Simulation summary

## trigonal AcRhSbO6 (P-31c)
r²SCAN results
Rh-site μ_spin magnitude (incl. SOC): 0.50 Bohr magnetons
total spin magnetic moment with spin-orbit coupling: 0.98 μB per formula unit

## Mn2Pd9Sn (P4/mmm)
r²SCAN results
Mn-site μ_spin magnitude (incl. SOC): 4.17 Bohr magnetons
total spin magnetic moment with spin-orbit coupling: 9.59 μB per formula unit